DFT results

We ran r²SCAN on Ca on Hf's site in monoclinic HfO2 (P21/c) (charge -2) (remark: such values missed their lab check, which had only other elements; the frozen core may make Hf's shifts 10 to 20% too large) and found that its initial-state shift in Hf 4f core-electron binding energy (ΔCEBE) from its perfect-crystal value, for a single atom 3.3 Å from the defect center is -0.59 eV, its Hf 4f BE(defective) − BE(pristine), initial state only, 2-atom mean for the lower-valued of 2 kinds of site at 3.4 Å from the defect centre is -0.54 eV, its initial-state Hf 4f core-level binding energy shift relative to the pristine crystal, averaged over 3 atoms at 3.4 Å from the defect center (higher value of 2 inequivalent site types at that distance) is -0.42 eV and its initial-state shift in Hf 4f core-electron binding energy (ΔCEBE) from its perfect-crystal value, for a single atom 3.5 Å from the defect center is -0.42 eV.